Simulation summary

low-density a-InGaZnO4 (ρ = 4.75 g/cm³), In atom (bonded to 5 O; 2.62 Å from the defect) at interstitial H (charge +1; as a hydroxyl; nearest metals Ga at 2.4 Å, In at 2.6 Å, Zn at 2.8 Å, Ga at 3.2 Å and Zn at 3.3 Å) by LAK on r2SCAN geometries (remark: such values missed their lab check, which had only other elements; a learned potential made the glass) -> quadrupole coupling C_Q of ¹¹⁵In 196 MHz